DFT results

DFT-PBEsol predicts that In2Sc3P3N2 in C2/m, No. 12 (remark: doubtful: the cell and its end members may not have kept one structure) has an energy of mixing from In2Sc3N5 and In2Sc3P5 in the C2/m structure of 153.7 meV/atom.